Calculated properties

According to DFT (r2SCAN), ScAu5 [P-62m] has a Sc 3d partial density of states at the Fermi level per eV per Sc atom of 1.45 and an Au 5d partial density of states at the Fermi level per eV per Au atom of 0.080.
According to DFT (r2SCAN), Au2TiAl [P4/mmm] has an Au 5d partial density of states at the Fermi level per eV per Au atom of 0.099, a Ti 3d partial density of states at the Fermi level per eV per Ti atom of 1.10 and an Al 3p partial density of states at the Fermi level per eV per Al atom of 0.27.
At the DFT (r2SCAN) level, Mg₆AgSn [No. 123] shows an Ag 4d partial density of states at the Fermi level per eV per Ag atom of 0.038, a Sn 5s partial density of states at the Fermi level per eV per Sn atom of 0.028 and a Sn 5p partial density of states at the Fermi level per eV per Sn atom of 0.39.
At the DFT (r2SCAN) level, K₃LiHg₂F₉ [No. 164] shows a Hg 5d partial density of states at the Fermi level per eV per Hg atom of 0.38 and a F 2p partial density of states at the Fermi level per eV per F atom of 0.16.